[r2SCAN+rVV10] WS₂, 6 layers, stacking sequence AbA/BcB/CaC/AbA/CaC/BcB, stacking listed bottom to top, anions in uppercase (remark: not checked against measurements): share of the conduction band minimum on layer 5 from the bottom = 0.00 %, share of the conduction band minimum on layer 6 from the bottom = 0.00 %